Calculated properties

HSE06 gives the (Nb_Zr + Ga_Zr) complex in monoclinic ZrO2 (P2_1/c) (in its lowest form at each charge) (remark: the supercell may bias an open shell's anisotropy; not checked against measurements) a lowest principal elastic dipole moment at charge -1 and E_F = E_v (positive sign: defect expands the lattice) of -13.7 eV, a median eigenvalue of P_ij for q = -1 and E_F = E_v (positive = lattice expansion) of -4.8 eV and a P_1 in the -1 charge state for E_F = E_v (elastic dipole principal values ordered P_1 ≥ P_2 ≥ P_3, positive for dilatation of the crystal) of -2.0 eV.

RPBE-D3//r2SCAN+rVV10 predicts that W(CO)6 adsorbate on a clean InP(110) substrate (coverage 0.68 per nm², intact) (remark: the same calculation in r2SCAN+rVV10 missed its lab check) has an adsorption energy, defined as E(adsorbate/surface) − E(surface) − E(free adsorbate) of -0.46 eV.

transition-state theory on r2SCAN+rVV10 predicts that an isolated Sb adatom at a close-packed step edge of Al(100) (remark: this method missed its lab check on barriers) has a terrace hopping rate per path at 25 °C of 0.86 s⁻¹, a terrace hopping rate per path at 100 °C of 260 s⁻¹, a terrace hopping rate per path at 250 °C of 170000 s⁻¹ and a terrace hopping rate per path at 400 °C of 6.4e+06 s⁻¹.

r²SCAN gives the Si knock-on in SiO2 (α-quartz structure, bonded to 4 O, 180-atom cell at 0 K, kicked along [-0.41 0.18 0.24 -1], 51° from pointing at a bonded neighbour, on a line that passes 1.2 Å from the O atom 1.1 Å ahead, one trajectory after a recoil of 32.6 eV) (remark: not checked against measurements) an excess energy of the relaxed damaged cell over the undamaged cell of 9.51 eV.